crystal, symmetry, system, method, remark, computed bandgap energy [eV], lab value
LiZnPO4, I-4, -0.5% uniaxial strain along [100], HSE06 hybrid DFT, -, 6.24, -
Ni2In-type SnMg2, -, -, LDA (VWN)+SOC, -, 0.00, SnMg2 (Fm-3m): band gap = 0.2 eV
MgYCu2Si2, P-3m1, on the lattice of MgYPt2Si2, MS-PBEl, -, 0.00, -
Ag4HfMg, #65, -, HSE03, -, 0.00, -
Sr3Sc2O5Se, P4/mmm, -, HSE06 hybrid DFT, -, 4.20, -
Cu2Mg2La, #139, -, HSE06 hybrid DFT, -, 0.00, -
Hg4SSe3, #160, -, HSE06 hybrid DFT, -, 0.00, -
AuKF6, #148, -, RS-DDH, -, 6.53, -
Ti3RuCoCu, P4mm, -, HSE06 hybrid DFT, -, 0.00, -
BaHfAs2O8, C2/m, -, DD-r2SCANH, -, 7.77, -
C2F4S2, P21/c, -, HSE06+D3(BJ), doubtful: it relaxed to a cell whose proportions differ from the given one's by over 8%, 4.57, -
Hf2N2Se, #12, -, DFT (PBEsol), -, 0.52, -
ZnCu2SiS2Te2, #5, -0.75% biaxial strain in the (001) plane, HSE06 hybrid DFT, -, 1.80, -
Zn2Cd3Se2Te3, #160, -, HSE06 hybrid DFT, -, 1.05, -
W4La2SiGe3C2, #107, -0.8% uniaxial strain along [110], r2SCAN meta-GGA, -, 0.00, -
CoPt2W, #65, -, HSE06 hybrid DFT, -, 0.00, -
NbSe2Br2, #12, -, DFT-LDA, -, 0.41, -
Sc2SnSe4, #166, -, GW (G0W0 from r2SCAN), -, 1.48, -
Ga2ZrLuLa, #119, at 2 GPa, r2SCAN+SOC, -, 0.00, -
Cs2InScS4, P-3m1, -, HSE06 hybrid DFT, -, 2.95, -
Ni3Rh2, #139, -, r2SCAN+rVV10, -, 0.00, -
Zn2SrCs2Se2S2, #12, -, GW (G0W0 from r2SCAN), -, 3.78, -
Al3CoRh2, #123, -, MS0, -, 0.00, -
Ba2K2AsP, #115, -, HSEsol+SOC, -, 1.50, -